Calculated properties

Calculations on a single Cu adatom on Al(111) with Ta in a quarter of its top layer with RPBE (remark: the same calculation in r2SCAN+rVV10 missed its lab check on metal adatoms; the adatom is metastable, as it's lower once it enters or rearranges the surface; the added element's arrangement is assumed) yield an energy of adsorption from the free atom (negative for stable adsorption) of -2.448 eV.

Calculations on an individual nickel atom on otherwise adsorbate-free silicon (100) with rows of buckled dimers forming a p(2×2) structure with r2SCAN+rVV10 (remark: this method missed its lab check on metal adatoms; the adatom is metastable, as it's lower once it enters or rearranges the surface; it lies within the top layers, so is no ordinary adatom) yield an energy of adsorption from the free atom (negative for stable adsorption) of -4.157 eV.

Calculations on a single Cr adatom on monolayer WSe2 with HSE06+D3(BJ)//r2SCAN+rVV10 (remark: the same calculation in r2SCAN+rVV10 missed its lab check on metal adatoms) yield an energy of adsorption from the free atom (negative for stable adsorption) of -0.951 eV.

Calculations on a single B adatom on Rh(100) with r2SCAN+rVV10 (remark: not checked against measurements; the program warned about an electronic state) yield an energy of adsorption from the free atom (negative for stable adsorption) of -7.721 eV.

Calculations on a single Ti adatom on bare wurtzite ZnO(10-10) with HSE06+D3(BJ)//r2SCAN+rVV10 (remark: the same calculation in r2SCAN+rVV10 missed its lab check on metal adatoms; the adatom is metastable, as it's lower once it enters or rearranges the surface; the program warned about an electronic state) yield an energy of adsorption from the free atom (negative for stable adsorption) of -3.878 eV.

With RPBE, we obtain for a single C adatom on V(110) (remark: not checked against measurements; the program warned about an electronic state; the slab's magnetism may be an artefact) an energy of adsorption from the free atom (negative for stable adsorption) of -8.271 eV.

Calculations on a Re adatom on Cu(110) with RPBE (remark: the same calculation in r2SCAN+rVV10 missed its lab check on metal adatoms; the adatom is metastable, as it's lower once it enters or rearranges the surface; functionals disagree on its spin) yield an energy of adsorption from the free atom (negative for stable adsorption) of -3.166 eV.

With DFT (PBEsol), we obtain for a Mg adatom on Au(100) (remark: the same calculation in r2SCAN+rVV10 missed its lab check on metal adatoms) an energy of adsorption from the free atom (negative for stable adsorption) of -2.692 eV.

Calculations on a B adatom on Ti(0001) with RPBE (remark: not checked against measurements; the adatom is metastable, as it's lower once it enters or rearranges the surface) yield an energy of adsorption from the free atom (negative for stable adsorption) of -5.205 eV.

Calculations on a single N adatom on monolayer 1T-HfS2 with rev-vdW-DF2 (remark: not checked against measurements; the adatom is metastable, as it's lower once it enters or rearranges the surface) yield an energy of adsorption from the free atom (negative for stable adsorption) of -2.103 eV.

With r2SCAN+rVV10, we obtain for an Ir adatom on Fe(100) (remark: this method missed its lab check on metal adatoms) an energy of adsorption from the free atom (negative for stable adsorption) of -7.246 eV.

Calculations on a Sb adatom on bare NiAl(110) with rev-vdW-DF2 (remark: not checked against measurements) yield an energy of adsorption from the free atom (negative for stable adsorption) of -3.655 eV.

Calculations on one Cu adatom on pseudomorphic 2 ML Cu/Mo(110) with DFT (PBEsol) (remark: the same calculation in r2SCAN+rVV10 missed its lab check on metal adatoms; the adatom is partly embedded, or the surface buckles under it; the added element's arrangement is assumed) yield an energy of adsorption from the free atom (negative for stable adsorption) of -3.753 eV.

Calculations on a single Ti adatom on monolayer h-BN under 3% of biaxial tension with HSE06+D3(BJ)//r2SCAN+rVV10 (remark: the same calculation in r2SCAN+rVV10 missed its lab check on metal adatoms) yield an energy of adsorption from the free atom (negative for stable adsorption) of -0.807 eV.

Calculations on a Cl adatom on bare GaAs(110) with rev-vdW-DF2 (remark: not checked against measurements) yield an energy of adsorption from the free atom (negative for stable adsorption) of -2.673 eV.

Calculations on one Mo adatom on strained Ag(111) (ε_xx = ε_yy = +3%) with r2SCAN+rVV10 (remark: this method missed its lab check on metal adatoms) yield an energy of adsorption from the free atom (negative for stable adsorption) of -1.940 eV.

Calculations on a single W adatom on a pseudomorphic Ag overlayer two atomic layers thick on W(110) with DFT (PBEsol) (remark: the same calculation in r2SCAN+rVV10 missed its lab check on metal adatoms; the adatom is metastable, as it's lower once it enters or rearranges the surface; the added element's arrangement is assumed) yield an energy of adsorption from the free atom (negative for stable adsorption) of -3.066 eV.